First-principles data

The point defect La<sub>Ca</sub> in CaSb<sub>2</sub>Zn<sub>2</sub> in P-3m1, trigonal was studied in HSE06 (remark: further charges may be stable), where its donor level (+/0) above E<sub>v</sub> equals 0.50 eV and its donor level (+/0) below E<sub>c</sub> equals 0.00 eV. Br<sub>4</sub>OOsTl in C2/m, monoclinic was studied in r2SCAN+rVV10, where its d<sub>NN</sub>(Os–O) equals 1.85 Å, its d<sub>NN</sub>(Os–Br) equals 2.50 Å and its d<sub>NN</sub>(Tl–Br) equals 3.20 Å. Within HSE06, the S<sub>O</sub>–Sr<sub>Hf</sub> complex in m-HfO<sub>2</sub> is found to have a metastable acceptor level (0/-) above E<sub>v</sub> of 2.97 eV, a metastable acceptor level (0/-) below E<sub>c</sub> of 2.71 eV, a metastable double acceptor level (-/2-) above E<sub>v</sub> of 2.25 eV and a metastable double acceptor level (-/2-) below E<sub>c</sub> of 3.44 eV. The point defect F<sub>S</sub> in Cu<sub>2</sub>GeS<sub>4</sub>Sr in P3<sub>2</sub>21, trigonal (site 6c at 0.04 0.53 0.95, in the growth that favours it most) was studied in r2SCAN with HSE06 band edges, where its E<sub>form</sub> (E<sub>F</sub> at midgap) equals 1.83 eV. Within r²SCAN, BIr<sub>6</sub>Zr<sub>2</sub> in Fm-3m, cubic is found to have an atomic volume of 15 Å^3/atom. GeO<sub>4</sub>Si(01-11) surface in P3<sub>1</sub>21, trigonal (terminated by a half-occupied layer of GeO<sub>2</sub> over GeO<sub>2</sub> and Si, from the bulk band edges) was studied in HSE06, where its E<sub>vac</sub> − E<sub>VBM</sub> equals 9.2 eV. The point defect Re<sub>Mo</sub> in MoSe<sub>4</sub>W in P-6m2, hexagonal was studied in r2SCAN+rVV10 with HSE06 band edges, where its emission FWHM at room temperature for hole capture in charge state 0 equals 0.25 eV. A randomly mixed alloy of Sr<sub>3</sub>V<sub>1.25</sub>Ti<sub>0.75</sub>O<sub>7</sub> in I4/mmm, tetragonal was studied in HSE06, where its computed bandgap energy equals 2.3 eV. The Mg<sub>In</sub>–Ti<sub>In</sub> complex in cubic In<sub>2</sub>O<sub>3</sub> was studied in HSE06 (remark: shallow levels aren't counted), where its lowest charge at which the defect is stable equals 0 e. Within r2SCAN+rVV10, CuF<sub>3</sub>O<sub>2</sub>(10-2) surface in P2/m, monoclinic (terminated by a half-occupied layer of Cu over OF) is found to have an E<sub>surf</sub> of 0.4 J m⁻². The (100) surface of MnTiF6 in Fm-3m (ending in F over MnTiF4, from the bulk band edges) was studied in r2SCAN+U, where its E<sub>vac</sub> − E<sub>VBM</sub> equals 7.7 eV. F<sub>6</sub>IrMg(10-11) surface in R-3, rhombohedral (terminated by a half-occupied layer of Mg over F, from the bulk band edges) was studied in r²SCAN, where its electron affinity χ equals 7.0 eV.